TaHf₃C₂N₂ (R3̄m) was studied in r2SCAN, where its polarization contrast in reflectance at 532 nm equals 10 points.